Simulation summary

OFR2 predicts that gold replacing palladium in Ni3PdGeSi3 [R3] (1 out of 4) has a mean density of states in a window of roughly ±0.4 eV centred on E_F of 0.421 states/eV per atom.

LDA gives tungsten replacing germanium in chalcopyrite CdGeAs2 (1 out of 8) (remark: doubtful: it includes the strain energy of another functional's geometry) a ΔE_sub of 2.36 eV.